Compound; Symmetry; Case; Theory; Remark; Mean distance between the Sn site and its first-shell neighbors [angstrom]
La5Sn4; C2/m; -; DFT-r2SCAN; -; 3.082
Sn4ZrSTe9; Cm; -; r²SCAN+rVV10; -; 2.960
ordered Y₂Sn₂.₅Ge₀.₅; C2/m; -; DFT-r2SCAN; -; 3.147
CoAl2Sn2; C2/m; -; DFT-r2SCAN; -; 2.977
Sn₂GeSiO₈; I4̄; in the Ti₂GeSiO₈ lattice; DFT-r2SCAN; doubtful: the result may have an error that comes from the set-up or the analysis; 2.088
Sn5SiC4; Cm; -; DFT-PBEsol; -; 2.495
Sn2VS4Te2; Cm; -; rev-vdW-DF2; -; 2.723